With DFT-r2SCAN, we obtain for an In atom (neighbours O at 2.12, 2.13, 2.14, 2.17 and 2.20 Å; nearest metal In at 3.23 Å; 3.73 Å from the defect) at an O vacancy (charge +1; the missing O was bonded to 2 Ga and 1 Zn; nearest metals Ga at 1.8 Å, Zn at 2.1 Å, Ga at 2.5 Å, In at 3.4 Å and In at 3.7 Å) in low-density amorphous structure of InGaZnO4 at 5.24 grams per cubic centimetre (remark: not checked against measurements; a learned potential made the glass; this method's Ga and In couplings were 30 to 70% too small in two measured radicals; the isotropic part lacks core polarization; this form is never the stable one in HSE06) a ¹¹⁵In hyperfine tensor average (Axx + Ayy + Azz)/3 of 48.4 MHz, a ¹¹⁵In A-tensor principal value (smallest by absolute value) of 46.8 MHz, a ¹¹⁵In A-tensor principal value (middle by absolute value) of 47.6 MHz and a ¹¹⁵In A-tensor principal value (largest by absolute value) of 50.8 MHz.